Ti4NiBi2 (I4/mcm) by r2SCAN+DMFT at 600 K with a fixed double counting, paramagnetic => calculated paramagnetic-phase band gap from dynamical mean-field theory 0.0 eV, effective mass enhancement from dynamical mean-field theory 1.34, DMFT Sommerfeld coefficient per mole of formula units 23.4 mJ/(mol K²), largest single-axis instantaneous local moment from dynamical mean-field theory 1.64 μ_B, largest long-lived local moment along one axis in paramagnetic DMFT 0.26 μ_B